gas-phase dissociation PhNHMe → Ph + NHMe, parent molecule: N-methylaniline by B2GP-PLYP-D3(BJ)//ωB97X-D3(BJ) (remark: not checked against measurements) → BDE(0 K) 4.27 eV
amorphous oxide with a metal composition of In:Ga:Zn = 4:1:1, In atom (bonded to 7 O; to 6 O without the defect; 2.88 Å from the defect) at interstitial H (charge -1; as a hydroxyl; nearest metals In at 2.4 Å, In at 2.5 Å, In at 2.8 Å, In at 2.9 Å and In at 2.9 Å) by LAK on r2SCAN geometries (remark: such values missed their lab check, which had only other elements; a learned potential made the glass; it may ionize in a larger cell; metals trap two of the electrons, and in HSE06 such forms are almost never as stable as charge +1; includes a lasting rearrangement of the glass) → ¹¹⁵In quadrupole coupling C_Q (eQV_zz/h) 201 MHz
the reaction Al(C2H5)F* → AlF* + C2H5* on Al/Co-terminated CoAl(110) by harmonic transition-state theory on rev-vdW-DF2 (remark: this method missed its lab check on barriers) → lg(k_fwd/s⁻¹) at 200 °C 9.6, lg(k_fwd/s⁻¹) at 300 °C 10.0, lg(k_fwd/s⁻¹) at 400 °C 10.3, common logarithm of the rate constant of the back reaction in s⁻¹ per site, at 300 °C and unit coverages 8.0
O(2×1)/Mo(110) with threefold-hollow adsorption at θ_O = 0.5, Hf atom (in C11H13Hf; bonded to 11 C, and to 2 O of the surface) of reacted HfCp2Me2 (split into C11H13Hf (on O) and CH3 (on Mo)), 0.89 nm⁻² coverage by RPBE ΔSCF on r2SCAN+rVV10 geometries (remark: its lab check passed, but had no case like this; its calibration, in a metal, may not carry over; other products may be lower; less sure for a transition metal in a compound) → Hf 4f7/2 binding energy (referenced to the Fermi level, calibrated to one measured line) 15.97 eV
host Al-O bond close to the interface of an amorphous HfO2 film on amorphous Al2O3, 0.3 Å into the amorphous Al2O3 from interface 2, total charge 0, reaction: among the atoms of Al-O + H2, a step that breaks H-H and forms Hf-H, Hf-H and O-H by RPBE (remark: one path at one site in one model; a more direct path may be much lower; not checked against measurements) → saddle-point energy relative to the neutral site and H2 at infinite separation 2.57 eV
gas-phase dissociation GaBr3(SMe2)⁺ → GaBr3 + Me2S⁺ by ωB97M-V//ωB97X-D3(BJ) (remark: not checked against measurements) → energy change on dissociation at 0 K 0.35 eV
rhodium silicide (RhSi) (space group Pnma), O_i diffusion, ∥ [010] (fastest axis), P_H2O = P_H2 = 1 bar, dilute behavior assumed, formation of compound phases excluded by r2SCAN+rVV10 + harmonic transition-state theory on rescaled r2SCAN geometries and vibrations (remark: not checked against measurements; rough, as the barrier is comparable to kT) → log10 permeability in atoms/(m·s) at 100 °C -15.3, log10 permeability in atoms/(m·s) at 400 °C 0.4, log10 permeability in atoms/(m·s) at 800 °C 7.9
H-terminated Si(111) (one H per surface Si atom), ordered monolayer of the alkene C6H12 (Si-H* + R-CH=CH2 → Si-CH2CH2R*, R = butyl), Γ = 3.13 molecules nm⁻², 2/cell by r2SCAN+rVV10 on rev-vdW-DF2 geometries (remark: not checked against measurements) → ΔE_rxn per molecule (vs uncoated surface + gas, negative if favourable) -1.71 eV